Computed values

* CaSn₃S₄ [Pm]: r2SCAN meta-GGA powder SHG coefficient 157 pm/V, maximum SHG coefficient d for parallel pump and harmonic polarizations 343 pm/V, Miller's ratio 0.081 pm/V
* Ba₂HOBr [P3m1]: r2SCAN+rVV10 rms vibrational amplitude of barium in the c direction at 298 K 0.103 angstrom, u_rms of Ba perpendicular to c at 298 K 0.106 angstrom, rms vibrational amplitude of oxygen in the c direction at 298 K 0.113 angstrom, u_rms of O perpendicular to c at 298 K 0.122 angstrom, rms vibrational amplitude of hydrogen in the c direction at 298 K 0.183 angstrom, u_rms of H perpendicular to c at 298 K 0.167 angstrom
* NiTa₃S₆ [P6₃22]: DFT (PBEsol) ρ (I ∥ a) at room temperature 82 μΩ cm, ρ (I ∥ c) at room temperature 620 μΩ cm [lab value: resistivity 240 μΩ cm (298 K, layered crystal)]
* BiSbTe [Pnma], holes: r2SCAN with spin–orbit coupling (remark: The undoped crystal's own electrons and holes change the coefficient by 10 μV/K or more up to 10²⁰ per cm³ at 300 K, up to 10²⁰ at 600 K and up to 10²¹ at 900 K, and the second set's often at heavier doping and lower temperature too. Those values, of which some even have their sign reversed, hang on the overlap, and on giving electrons and holes the same relaxation time. r2SCAN can close a real gap. HSE06 gives these bands no gap) highest power factor normalised by the relaxation time at room temperature 5.0 ×10¹⁰ W/(m K² s), highest power factor normalised by the relaxation time at 600 K 8.1 ×10¹⁰ W/(m K² s), highest power factor normalised by the relaxation time at 900 K 13 ×10¹⁰ W/(m K² s)
* Pb2O3 [P21/c], holes: HSE06 with spin–orbit coupling S (900 K, doping 1e+18 cm⁻³) 758 uV/K, S (900 K, doping 1e+19 cm⁻³) 560 uV/K, S (900 K, doping 1e+20 cm⁻³) 362 uV/K, S (900 K, doping 1e+21 cm⁻³) 167 uV/K
* HgBeSe₂ [Pna2₁]: r2SCAN meta-GGA Fröhlich coupling constant α_h 1.3, Fröhlich α for electrons 0.63
* GeF₃ [Fm-3m]: r2SCAN meta-GGA calculated energy gap 4.28 eV
* PdAu₁₅ [P-6m2]: r2SCAN meta-GGA pressure derivative of the highest mode frequency 2.4 cm-1/GPa, Grüneisen constant of the highest-frequency vibration 2.40, lowest mode Grüneisen constant from 50 cm-1 upwards 1.6, B_0 150 GPa